Within ωB97X-D3(BJ), the pre-reaction complex of the gas-phase protolysis Al(CH₃)₃ + N₂H₄ → Al(NH₂NH)(CH₃)₂ + CH₄ (singlet) is found to have a Al-C distance (bond that the reaction breaks) of 1.98 Å, a Al-C Mayer bond order (bond that the reaction breaks) of 1.00, a H-N distance (bond that the reaction breaks) of 1.01 Å, a H-N Mayer bond order (bond that the reaction breaks) of 0.98, a Al-N distance (bond that the reaction forms) of 2.08 Å and a Al-N Mayer bond order (bond that the reaction forms) of 0.50. Within ωB97X-D3(BJ), the transition state of the gas-phase ligand exchange CoCp2 + AlCl3 → CoCpCl + AlCpCl2 (doublet path, step 2 of 2) (remark: spin-contaminated) is found to have a Al-C distance (bond that the reaction forms) of 2.01 Å and a Al-C Mayer bond order (bond that the reaction forms) of 1.07. the gas-phase ligand exchange Al(CH3CH(CH3)O)(CH3)2 + Zn(C2H5)2 → Al(C2H5)(CH3)2 + Zn(CH3CH(CH3)O)(C2H5) was studied in ωB97X-D3(BJ), where its Al-C distance (new bond in the first product) equals 1.96 Å, its Al-C Mayer bond order (new bond in the first product) equals 1.01, its Hirshfeld charge on the Al in the first product equals 0.58 e, its Zn-O distance (new bond in the second product) equals 1.78 Å, its Zn-O Mayer bond order (new bond in the second product) equals 0.89 and its Hirshfeld charge on the Zn in the second product equals 0.53 e. Within ωB97X-D3(BJ), gaseous AlMe2(NEtMe)⁺ (doublet, cation of: (ethylmethylamido)dimethylaluminium) is found to have a Al-C distance (center to ligand) of 1.923 Å, a Al-N distance of 1.947 Å, a C-Al-C angle of 138 degrees and a C-Al-N angle of 111 degrees. the transition state for the gas-phase ligand-exchange reaction AlH(CH₃)₂ + Si₂H₆ → AlH₂(CH₃) + CH₃SiH₂SiH₃ (singlet path) was studied in ωB97X-D3(BJ), where its Al-C distance (breaking bond) equals 2.09 Å, its Al-C Mayer bond order (breaking bond) equals 0.61, its Si-H distance (breaking bond) equals 1.70 Å, its Si-H Mayer bond order (breaking bond) equals 0.43, its Al-H distance (forming bond) equals 1.66 Å and its Al-H Mayer bond order (forming bond) equals 0.47. Within ωB97X-D3(BJ), the product complex of the gas-phase ligand exchange Rh(cod)Cp + AlH3 → RhH(cod) + AlH2Cp (singlet; cod: 1,5-cyclooctadiene) is found to have a Al-C distance (bond that the reaction forms) of 2.10 Å and a Al-C Mayer bond order (bond that the reaction forms) of 1.36. the transition state of the gas-phase ligand exchange Ru(C2H5)Cp(CO)2 + AlI3 → RuCpI(CO)2 + Al(C2H5)I2 (singlet path) was studied in ωB97X-D3(BJ), where its Al-C distance (forming bond) equals 1.96 Å and its Al-C Mayer bond order (forming bond) equals 0.96. gaseous AlMe(SiH3) (name: methyl(silyl)aluminium) was studied in ωB97X-D3(BJ), where its Al-C distance equals 1.966 Å, its Al-Si distance equals 2.464 Å and its C-Al-Si angle equals 119 degrees. the reactant-side complex (gas-phase ligand exchange, Ni(CH₂CHCH₂)₂ + AlCl₃ → Ni(CH₂CHCH₂)Cl + Al(CH₂CHCH₂)Cl₂) (singlet) was studied in ωB97X-D3(BJ), where its Al-C distance (bond that the reaction forms) equals 2.23 Å and its Al-C Mayer bond order (bond that the reaction forms) equals 0.51. gaseous AlMe2(NMe3)⁻ (singlet, anion of: dimethyl(trimethylamine)aluminium) was studied in ωB97X-D3(BJ), where its Al-C distance (center to ligand) equals 2.066 Å, its Al-N distance equals 2.578 Å, its C-Al-C angle equals 99 degrees, its smallest C-Al-N angle equals 89 degrees and its largest C-Al-N angle equals 90 degrees. Within ωB97X-D3(BJ), gaseous Al(CH2Ph)Cl2 (name: (benzyl)dichloroaluminium) is found to have a Al-C distance (center to ligand) of 1.933 Å, a Al-Cl distance (center to ligand) of 2.085 Å, a C-Al-Cl angle of 121 degrees and a Cl-Al-Cl angle of 118 degrees. the product complex of the gas-phase ligand exchange NiCp2 + AlCl3 → NiCpCl + AlCpCl2 (triplet) was studied in ωB97X-D3(BJ), where its Al-C distance (bond that the reaction forms) equals 2.22 Å and its Al-C Mayer bond order (bond that the reaction forms) equals 2.22. the gas-phase insertion Al(CH3CH(CH3)O)(CH3)2 + SiH2 → Al(CH3CH(CH3)O)(SiH2CH3)(CH3) was studied in ωB97X-D3(BJ), where its Al-C distance (broken bond, in the product) equals 3.68 Å, its Al-C Mayer bond order (broken bond, in the product) equals 0.00, its Al-Si distance (new bond in the product) equals 2.45 Å, its Al-Si Mayer bond order (new bond in the product) equals 0.92, its Si-C distance (new bond in the product) equals 1.89 Å and its Si-C Mayer bond order (new bond in the product) equals 1.10. Within PBE0-D3(BJ), gaseous AlMe3 is found to have a Al-C distance (centre to ligand) of 1.957 Å, an intrinsic atomic orbital charge on the central Al of 1.19 e and a Bader charge on the central Al of 2.30 e. the Al(CH₃)₃···HOSiH₂OSiH₂OH reactant complex on the gas-phase pathway to Al(OSiH₂OSiH₂OH)(CH₃)₂ + CH₄ (singlet; path: proton relay through the neighboring OH; second reactant: a molecular model of a pair of neighbouring silanols; surface modeled: silica) was studied in ωB97X-D3(BJ), where its Al-C distance (bond that the reaction breaks) equals 1.99 Å, its Al-C Mayer bond order (bond that the reaction breaks) equals 0.99, its H-O distance (bond that the reaction breaks) equals 0.97 Å, its Al-O distance (bond that the reaction forms) equals 2.02 Å, its Al-O Mayer bond order (bond that the reaction forms) equals 0.42 and its H-C distance (bond that the reaction forms) equals 2.29 Å. the product complex of the gas-phase reaction Al(CH3CH(CH3)O)(CH3)2 + SiH(OSiH3)3 → AlH(CH3CH(CH3)O)(CH3) + Si(CH3)(OSiH3)3 (singlet; second reactant: a molecular model of a hydride; surface modeled: silica) was studied in ωB97X-D3(BJ), where its Al-C distance (bond that the reaction breaks) equals 4.28 Å, its Al-C Mayer bond order (bond that the reaction breaks) equals 0.00, its Si-H distance (bond that the reaction breaks) equals 3.77 Å, its Si-H Mayer bond order (bond that the reaction breaks) equals 0.00, its Al-H distance (bond that the reaction forms) equals 1.59 Å and its Al-H Mayer bond order (bond that the reaction forms) equals 0.95.